First-principles data

compound & symmetry & system & method & remark & result \\
\hline
trigonal AuGeSb & P3m1 & at the lattice parameters of AuGeAs & DFT (PBEsol) & - & mean distance to the nearest neighbour 2.589 Å; mean distance from the Sb site to its 6 nearest neighbours 2.727 Å \\
trigonal ordered Ba$_{0.5}$Sr$_{0.5}$AlGaO$_4$ & P$\bar{3}$ & ε$_{biax}$ = +1% in the (0001) plane, all other strains zero & DFT (r2SCAN) & - & mean distance to the nearest neighbour 1.917 Å; shortest distance from O to its first shell of neighbours 1.743 Å; longest distance from O to its first shell of neighbours 1.851 Å \\
GaAl4BAs6 & Cm & on the lattice of GaAl4BP6 & DFT (r2SCAN) & - & mean distance to the nearest neighbour 2.248 Å; mean distance from the As site to its first shell of neighbours 2.298 Å \\
rhombohedral ordered TiNiGe$_{0.5}$Si$_{0.5}$ & R3m & at the lattice parameters of Ti$_2$Pt$_2$GeSi & DFT (r2SCAN) & - & mean distance to the nearest neighbour 2.523 Å; mean distance from the Ni site to its 8 nearest neighbours 2.558 Å \\
orthorhombic ZnBa$_2$O$_3$ & Immm & at the lattice parameters of Sr$_2$ZnO$_3$ & hybrid DFT (HSE06) & - & mean distance to the nearest neighbour 2.169 Å; mean distance from the Ba site to its 7 nearest neighbours 2.624 Å \\
rhombohedral Al$_2$LuYO$_6$ & R$\bar{3}$ & at the lattice parameters of YScAl$_2$O$_6$ & DFT (r2SCAN) & - & mean distance to the nearest neighbour 1.896 Å; mean distance from the Lu site to its 6 nearest neighbours 2.166 Å \\
cubic AuSc$_2$Ag & Fm$\bar{3}$m & at the lattice parameters of MgSc$_2$Au & DFT (r2SCAN) & - & mean distance to the nearest neighbour 2.986 Å; mean distance from the Ag site to its 8 nearest neighbours 2.986 Å \\
tetragonal CuRhTiSi$_2$ & I$\bar{4}$m2 & at the lattice parameters of ZrRhCuSi$_2$ & DFT (r2SCAN) & - & mean distance to the nearest neighbour 2.444 Å; mean distance from the Ti site to its 16 nearest neighbours 3.051 Å \\
tetragonal Zn$_2$NbTi & P4/mmm & uniaxial [100] strain of +2%, laterally clamped & DFT (r2SCAN) & - & mean distance to the nearest neighbour 2.788 Å; shortest distance from Ti to its first shell of neighbours 2.788 Å; longest distance from Ti to its first shell of neighbours 2.843 Å \\
monoclinic SnPb$_5$Te$_6$ & C2/m & ε$_{biax}$ = +2.25% in the (100) plane, all other strains zero & hybrid DFT (HSE06) & - & mean distance to the nearest neighbour 3.270 Å; shortest distance from Te to its first shell of neighbours 3.250 Å; longest distance from Te to its first shell of neighbours 3.332 Å \\
tetragonal LiRbSe & P4/nmm & at the lattice parameters of KLiSe & DFT (PBEsol) & - & mean distance to the nearest neighbour 2.834 Å; mean distance from the Rb site to its 9 nearest neighbours 3.348 Å \\
AgCu2PS4 & Pmn21 & +1.6% biaxial strain in the (001) plane, other dimensions held & DFT (r2SCAN) & - & mean distance to the nearest neighbour 2.200 Å; shortest distance from P to its first shell of neighbours 2.088 Å; longest distance from P to its first shell of neighbours 2.097 Å \\
MgCu & P4/mmm & on the lattice of MgNi & DFT (r2SCAN) & - & mean distance to the nearest neighbour 2.613 Å; mean distance from the Cu site to its 14 nearest neighbours 2.785 Å \\
hexagonal digallium trisulfide & - & ε$_{biax}$ = +1% in the (0001) plane & DFT (r2SCAN) & doubtful: two programs disagree under PBEsol & mean distance to the nearest neighbour 2.250 Å; shortest distance from Ga to its first shell of neighbours 2.206 Å \\
hexagonal IrAuO$_2$ & P6$_3$/mmc & at the lattice parameters of AuAlO$_2$ & hybrid DFT (HSE06) & - & mean distance to the nearest neighbour 1.981 Å; mean distance from the Ir site to its 6 nearest neighbours 1.979 Å \\
monoclinic PtSn$_2$HfS$_8$ & C2/m & ε$_{biax}$ = +3% in the (100) plane, all other strains zero & hybrid DFT (HSE06) & - & mean distance to the nearest neighbour 2.468 Å; shortest distance from Sn to its first shell of neighbours 2.567 Å; longest distance from Sn to its first shell of neighbours 2.620 Å \\
tetragonal Ni$_2$BaP$_2$ & I4/mmm & ε$_{biax}$ = +3.6% in the (001) plane, all other strains zero & DFT (PBEsol) & - & mean distance to the nearest neighbour 2.485 Å; shortest distance from Ni to its first shell of neighbours 2.251 Å; longest distance from Ni to its first shell of neighbours 2.251 Å \\
tetragonal BaClBr & P4/nmm & at the lattice parameters of SrClBr & DFT (r2SCAN) & - & mean distance to the nearest neighbour 3.103 Å; mean distance from the Ba site to its 8 nearest neighbours 3.122 Å \\
cubic AlV$_3$ & Pm$\bar{3}$n & uniaxial [110] strain of +1.5%, laterally clamped & DFT (PBEsol) & - & mean distance to the nearest neighbour 2.427 Å; shortest distance from V to its first shell of neighbours 2.345 Å; longest distance from V to its first shell of neighbours 2.987 Å \\
rhombohedral ordered ZnS$_{0.75}$Te$_{0.25}$ & R3m & uniaxial [0001] strain of -4.5%, laterally clamped & hybrid DFT (HSE06) & - & mean distance to the nearest neighbour 2.336 Å; shortest distance from S to its first shell of neighbours 2.282 Å; longest distance from S to its first shell of neighbours 2.372 Å \\
tetragonal ordered Rb$_{0.5}$Na$_{0.5}$CdP & P4mm & at the lattice parameters of RbNaMg$_2$P$_2$ & DFT (r2SCAN) & - & mean distance to the nearest neighbour 2.882 Å; mean distance from the Cd site to its 4 nearest neighbours 2.709 Å \\
tetragonal RuLu$_2$Ca & P4/mmm & at the lattice parameters of CaY$_2$Ru & DFT (r2SCAN) & - & mean distance to the nearest neighbour 3.044 Å; mean distance from the Lu site to its 9 nearest neighbours 3.178 Å \\
monoclinic ordered Sc$_{0.25}$In$_{0.25}$Al$_{0.5}$N & C2/m & ε$_{biax}$ = +1.6% in the (100) plane, all other strains zero & DFT (r2SCAN) & - & mean distance to the nearest neighbour 2.134 Å; shortest distance from In to its first shell of neighbours 2.279 Å; longest distance from In to its first shell of neighbours 2.289 Å \\
trigonal AgMgCl$_3$ & P$\bar{3}$1m & ε$_{biax}$ = +2.4% in the (11$\bar{2}$0) plane, all other strains zero & DFT (r2SCAN) & - & mean distance to the nearest neighbour 2.513 Å; shortest distance from Cl to its first shell of neighbours 2.508 Å; longest distance from Cl to its first shell of neighbours 2.550 Å \\